DFT results

* AlTlNaKF₆ (#216): DFT-r2SCAN bulk modulus B0 54 GPa
* gallium oxide (Ga₂O₃) (#62): DFT-r2SCAN bulk modulus B0 184 GPa [experiment: Ga2O3 (β, C2/m): bulk modulus 202 GPa]